Compound; Space group; System; Method; Result; experiment
orthorhombic Al2B3P5; Imm2; -; DFT-r2SCAN; "D_calc 2.701 g/cm3; average distance from each atom to its closest neighbor 2.048 Å; cell parameter a 3.430 Å; b-axis lattice constant 17.75 Å; length of lattice vector c 4.873 Å; average nearest-neighbor distance at the 4-coordinate Al site 2.314 Å"; -
tetragonal Ga4SnAs2Se; I-42m; -; DFT-r2SCAN; "D_calc 5.247 g/cm3; average distance from each atom to its closest neighbor 2.505 Å; cell parameter a 5.807 Å; length of lattice vector c 11.76 Å; average nearest-neighbor distance at the 4-coordinate As site 2.484 Å"; -
tetragonal Pt2AuCu; P4/mmm; -; DFT-r2SCAN; "D_calc 18.02 g/cm3; average distance from each atom to its closest neighbor 2.750 Å; cell parameter a 3.889 Å; length of lattice vector c 3.963 Å; average nearest-neighbor distance at the 12-coordinate Pt site 2.768 Å"; -
rhombohedral NaPt2Se3; R-3m; -; DFT-r2SCAN; "D_calc 7.775 g/cm3; average distance from each atom to its closest neighbor 2.571 Å; cell parameter a 7.400 Å; length of lattice vector c 17.57 Å; average nearest-neighbor distance at the 19-coordinate Na site 3.748 Å"; -
tetragonal Ta2NiAu; P4mm; -; DFT-r2SCAN; "D_calc 16.12 g/cm3; average distance from each atom to its closest neighbor 2.678 Å; cell parameter a 3.243 Å; length of lattice vector c 6.048 Å; average nearest-neighbor distance at the 14-coordinate Ta site 2.954 Å"; -
trigonal Ti2NiAl3; P3m1; -; DFT-r2SCAN; "D_calc 4.259 g/cm3; average distance from each atom to its closest neighbor 2.637 Å; cell parameter a 2.862 Å; length of lattice vector c 12.94 Å; average nearest-neighbor distance at the 12-coordinate Ni site 2.669 Å"; -
orthorhombic Y3HfN4; Cmmm; -; DFT-r2SCAN; "D_calc 7.600 g/cm3; average distance from each atom to its closest neighbor 2.344 Å; cell parameter a 6.789 Å; b-axis lattice constant 9.565 Å; length of lattice vector c 3.373 Å; average nearest-neighbor distance at the 6-coordinate Hf site 2.304 Å"; -
orthorhombic Sc4NS3; Cmmm; -; DFT-r2SCAN; "D_calc 3.734 g/cm3; average distance from each atom to its closest neighbor 2.409 Å; cell parameter a 7.238 Å; b-axis lattice constant 10.12 Å; length of lattice vector c 3.521 Å; average nearest-neighbor distance at the 6-coordinate N site 2.312 Å"; -
cubic NbCoSi; F-43m; -; DFT-r2SCAN; "D_calc 6.809 g/cm3; average distance from each atom to its closest neighbor 2.424 Å; cell parameter a 5.599 Å; average nearest-neighbor distance at the 4-coordinate Nb site 2.424 Å"; -
tetragonal Cs2HfCl4Br2; I4/mmm; -; DFT-HSE06; "D_calc 3.878 g/cm3; average distance from each atom to its closest neighbor 2.800 Å; cell parameter a 7.698 Å; length of lattice vector c 10.78 Å; mean bond length at the Cs site for 12-fold coordination 3.843 Å"; -
tetragonal NbPtAl2; P4/mmm; -; DFT-r2SCAN; "D_calc 9.158 g/cm3; average distance from each atom to its closest neighbor 2.699 Å; cell parameter a 2.909 Å; length of lattice vector c 7.328 Å; average nearest-neighbor distance at the 8-coordinate Pt site 2.641 Å"; -
rhombohedral Rb4ZnSb2; R-3m; -; DFT-HSE06; "D_calc 3.187 g/cm3; average distance from each atom to its closest neighbor 3.209 Å; cell parameter a 6.291 Å; length of lattice vector c 29.68 Å; d_avg (Rb site to first-shell neighbours) 3.824 Å"; -
tetragonal Ba2I3Br; P-4m2; -; r2SCAN+D3(BJ); "D_calc 4.540 g/cm3; average distance from each atom to its closest neighbor 3.509 Å; cell parameter a 5.750 Å; length of lattice vector c 8.135 Å; mean bond length at the I site for 4-fold coordination 3.535 Å; mean bond length at the Br site for 4-fold coordination 3.483 Å"; -
monoclinic NaAgAsCl6; C2; -; DFT-r2SCAN; "D_calc 3.004 g/cm3; average distance from each atom to its closest neighbor 2.449 Å; cell parameter a 6.912 Å; b-axis lattice constant 11.14 Å; lattice parameter β (conventional cell) 95.49 °"; -
K2ScInO4; P2/m; -; DFT-r2SCAN; "D_calc 4.448 g/cm3; average distance from each atom to its closest neighbor 2.304 Å; cell parameter a 5.658 Å; b-axis lattice constant 3.256 Å; length of lattice vector c 6.411 Å; lattice parameter β (conventional cell) 107.3 °"; -
AlN; Fm-3m; -2% biaxial strain in the (110) plane; DFT-r2SCAN; "D_calc 4.295 g/cm3; average distance from each atom to its closest neighbor 1.977 Å; shortest Al–neighbor distance in the first coordination shell 1.977 Å; longest Al bond length in the first coordination shell 2.003 Å; lattice strain perpendicular to the (110) planes 0.561 %"; unstrained AlN (hexagonal, P63mc): density 3.255 g/cm³ (298 K)
monoclinic Ba2Cu2HfSeS4; C2/m; -; DFT-r2SCAN; "D_calc 5.675 g/cm3; average distance from each atom to its closest neighbor 2.513 Å; cell parameter a 13.70 Å; b-axis lattice constant 3.960 Å; length of lattice vector c 9.419 Å; lattice parameter β (conventional cell) 115.5 °"; -
MgZr2O5; Cmcm; -; DFT-HSE06; "D_calc 4.441 g/cm3; average distance from each atom to its closest neighbor 2.021 Å; cell parameter a 3.966 Å; b-axis lattice constant 10.35 Å; length of lattice vector c 10.45 Å; mean bond length at the Zr site for 6-fold coordination 2.100 Å"; -
tetragonal LiRbNa2Se2; P4mm; -; DFT-r2SCAN; "D_calc 2.933 g/cm3; average distance from each atom to its closest neighbor 2.785 Å; cell parameter a 4.818 Å; length of lattice vector c 7.225 Å; average nearest-neighbor distance at the 9-coordinate Li site 3.606 Å"; -
orthorhombic Rh3Pd3Zn3In2Ga; Cmm2; -; DFT-r2SCAN; "D_calc 10.52 g/cm3; average distance from each atom to its closest neighbor 2.620 Å; cell parameter a 4.432 Å; b-axis lattice constant 13.30 Å; length of lattice vector c 6.018 Å; mean bond length at the Ga site for 14-fold coordination 2.856 Å"; -
monoclinic Ba2SrIn2O6; C2/m; -; DFT-r2SCAN; "D_calc 5.455 g/cm3; average distance from each atom to its closest neighbor 2.143 Å; cell parameter a 10.84 Å; b-axis lattice constant 6.455 Å; length of lattice vector c 6.659 Å; lattice parameter β (conventional cell) 115.9 °"; -
tetragonal Zn2CdAl2; I4/mmm; -; DFT-r2SCAN; "D_calc 5.468 g/cm3; average distance from each atom to its closest neighbor 2.615 Å; cell parameter a 3.913 Å; length of lattice vector c 11.79 Å; average nearest-neighbor distance at the 8-coordinate Cd site 3.018 Å"; -
tetragonal TiMo2Ru3; P4/mmm; -; DFT-r2SCAN; "D_calc 10.33 g/cm3; average distance from each atom to its closest neighbor 2.655 Å; cell parameter a 2.915 Å; length of lattice vector c 10.28 Å; average nearest-neighbor distance at the 14-coordinate Mo site 2.889 Å"; -
Pb2GeSe2Te; P3m1; -; DFT-HSE06; "D_calc 7.378 g/cm3; average distance from each atom to its closest neighbor 2.925 Å; cell parameter a 4.292 Å; length of lattice vector c 10.90 Å; average nearest-neighbor distance at the 6-coordinate Ge site 2.967 Å"; -
MgLaAuGe2; I-4m2; -; DFT-r2SCAN; "D_calc 7.931 g/cm3; average distance from each atom to its closest neighbor 2.728 Å; cell parameter a 4.329 Å; length of lattice vector c 11.30 Å; average nearest-neighbor distance at the 4-coordinate Au site 2.679 Å"; -
orthorhombic Y2RuCoZn; Imm2; -; DFT-r2SCAN; "D_calc 7.068 g/cm3; average distance from each atom to its closest neighbor 2.577 Å; cell parameter a 4.186 Å; b-axis lattice constant 8.227 Å; length of lattice vector c 5.501 Å; average nearest-neighbor distance at the 10-coordinate Co site 2.821 Å"; -
ZrRu3B; Pm-3m; -; DFT-r2SCAN; "D_calc 9.740 g/cm3; average distance from each atom to its closest neighbor 2.222 Å; cell parameter a 4.103 Å; average nearest-neighbor distance at the 12-coordinate Zr site 2.901 Å"; -
tetragonal ZnAu2Al; P4/mmm; -; DFT-r2SCAN; "D_calc 12.79 g/cm3; average distance from each atom to its closest neighbor 2.732 Å; cell parameter a 3.224 Å; length of lattice vector c 6.078 Å; average nearest-neighbor distance at the 14-coordinate Zn site 2.930 Å"; -
monoclinic RbNaAg4Au2S4; C2/m; -; DFT-HSE06; "D_calc 5.022 g/cm3; average distance from each atom to its closest neighbor 2.544 Å; cell parameter a 15.87 Å; b-axis lattice constant 5.727 Å; length of lattice vector c 10.74 Å; lattice parameter β (conventional cell) 134.0 °"; -
trigonal HfW2AlN4; P3m1; -; DFT-r2SCAN; "D_calc 10.85 g/cm3; average distance from each atom to its closest neighbor 1.957 Å; cell parameter a 3.057 Å; length of lattice vector c 11.90 Å; average nearest-neighbor distance at the 4-coordinate Hf site 2.057 Å"; -
cubic PbBr2; Fm-3m; -; DFT-r2SCAN; "D_calc 6.094 g/cm3; average distance from each atom to its closest neighbor 3.191 Å; cell parameter a 7.368 Å; average nearest-neighbor distance at the 8-coordinate Pb site 3.191 Å"; PbBr2 (Pnma): density 6.67 g/cm³ (given as specific gravity)
rock-salt ZrN; -; biaxially strained by -1.6% in the (110) plane; DFT-r2SCAN; "D_calc 7.393 g/cm3; average distance from each atom to its closest neighbor 2.256 Å; shortest N–neighbor distance in the first coordination shell 2.256 Å; longest N bond length in the first coordination shell 2.289 Å; lattice strain perpendicular to the (110) planes 1.217 %"; unstrained ZrN (fcc, Fm-3m): density 7.32 g/cm³